Simulation summary

optB88-vdW//rev-vdW-DF2 gives HI(ads) → H(ads) + I(ads) over Ru(0001) at 2.9 nm⁻² CH$_{2}$CHCH$_{2}$ precoverage (1.02 nm² surface supercell) (remark: the same calculation in rev-vdW-DF2 missed its lab check on clean surfaces' barriers; the clean surface's value is doubtful) a coverage-induced shift of the transition-state energy from its clean-surface value, both relative to the gas phase of 0.11 eV.